First-principles data

Formula & Space group & Case & Method & Remark & Enthalpy of formation [eV atom⁻¹] \\
\hline
ScPb2NbO6 & Amm2 & - & PBEsol & doubtful: it includes the strain energy of another functional's geometry & -2.41 \\
SnGeBi$_{2}$Te$_{5}$ & P1, #1 & P1-type order, 56% pairs of dissimilar atoms & PW91 & - & -0.17 \\
InBC & P-6m2, #187 & - & PBE & - & 0.42 \\
PbZnSeTe & R3m, #160 & - & PET-OMat-S (machine-learned potential) & - & -0.37 \\